Computed values

EAM (force field) gives Au₂Ni₇ [P-31m] a lowest optical phonon frequency at Γ (imaginary shown as negative) of 69.77 1/cm. PET-OMat-S (machine-learned potential) predicts that Al₂W₃Mo₂Ta [C2] has a lowest optical phonon frequency at Γ (imaginary shown as negative) of 99.67 1/cm. PET-OMat-S (machine-learned potential) predicts that MgCo2O3 [Cmmm] has a lowest optical phonon frequency at Γ (imaginary shown as negative) of -250.1 1/cm. PET-OMat-S (machine-learned potential) predicts that Fe₆BSi₂ [P-62m] has a lowest optical phonon frequency at Γ (imaginary shown as negative) of 93.27 1/cm.